At the HSE06 on r2SCAN geometries level, an O atom (bonded to 1 In, 1 Ga and 2 Zn; 3.52 Å from the defect) at interstitial H (charge +1; as a hydroxyl; nearest metals Ga at 2.4 Å, Ga at 2.5 Å, Ga at 2.8 Å, Ga at 2.8 Å and In at 3.2 Å) in amorphous In-Ga-Zn oxide (In:Ga:Zn = 2:3:1) (remark: such values missed their lab check; a learned potential made the glass) shows a quadrupole coupling C_Q of ¹⁷O of 3.29 MHz.

According to DFT (PBEsol), rutile TiO₂ codoped with 4 Ga_Ti and 4 Ta_Ti per 8 f.u. (lowest arrangement found, stress-free, space group P-421m, the ideal rutile cell's axes a ≤ b, single domain at 0 K and fixed strain) (remark: the same calculation in r2SCAN+rVV10 missed its lab check; undoped rutile TiO2 comes out much too soft) has a mean static permittivity of 32.5, a static permittivity along a of 36.3, a static permittivity along b of 36.3 and a static permittivity along c of 24.8.